Calculated properties

| formula | symmetry | functional | remark | energy relative to the composition-weighted average of W₂B₃ and W₂C₃ in their Imm2 forms [meV atom⁻¹] |
|---|---|---|---|---|
| W₂BC₂ | #44 | RPA@r²SCAN | doubtful: the cell and its end members may not have kept one structure | 43.15 |
| W₂B₂C | #44 | N12 | doubtful: the cell and its end members may not have kept one structure | 187.5 |